{"formula": "CaMgSi", "sg": "I4/mmm", "case": "(112) surface", "xc": "r2SCAN meta-GGA", "work function [eV]": 3.87}
{"formula": "LiPaRh2", "sg": "Fm-3m", "case": "(110) surface", "xc": "r2SCAN meta-GGA", "work function [eV]": 3.54}